Calculations on tetragonal InRhHf4 in P4/mmm with PET-MAD-S 1.6 (machine-learned potential) yield a K0 of 104 GPa.

Calculations on Hf5Zn in P-62m with PBEsol yield a K0 of 110 GPa.

Calculations on triclinic InAl3Sc4O12 in P-1 with SevenNet-0+D3(BJ) (machine-learned potential) yield a K0 of 192 GPa.

With PET-MAD-S 1.6 (machine-learned potential), we obtain for cubic BaSiF6 in Fm-3m a K0 of 53 GPa.

Calculations on cubic MoHf3N in Pm-3m with PBEsol yield a K0 of 189 GPa.

With PET-OMAD-S (machine-learned potential), we obtain for CsRb3I8 in Cm a K0 of 8 GPa.

With PBEsol, we obtain for HgZnSi2P4 in I-4 a K0 of 89 GPa.

Calculations on monoclinic Sb2Se3S in Cm with rVV10 yield a K0 of 26 GPa.

Calculations on monoclinic WMoS6 in C2/m with PBEsol yield a K0 of 85 GPa.

With PET-OMat-S (machine-learned potential), we obtain for orthorhombic BiCd2NaKAs in Imm2 a K0 of 17 GPa.

With HSE06, we obtain for tetragonal IrTa in P4/mmm a K0 of 304 GPa.

Calculations on tetragonal Ga3Fe4 in I4/mmm with PBEsol yield a K0 of 153 GPa.

With r2SCAN, we obtain for cubic MgTe in F-43m a K0 of 38 GPa.

With HISS, we obtain for orthorhombic CuLi4NCl2 in Immm a K0 of 41 GPa.

With PBEsol, we obtain for trigonal MoRe2TaP4 in P3m1 a K0 of 245 GPa.

With BLYP, we obtain for cubic MoVNb2 in Fm-3m a K0 of 180 GPa.